Calculated properties

monoclinic MnS2Zn (space group Cm, monoclinic) by HSE06 -> calculated band gap 3.21 eV